Calculated properties

ordered Ge0.25Si0.75 [R3m]; perturbation theory for phonon-assisted absorption (PBEsol, moved to HSE06's band edges); phonon-assisted α for ħω just above Eg: 63.7 per cm; phonon-assisted absorption coefficient at Eg + 0.2 eV and 10 K: 27.1 per cm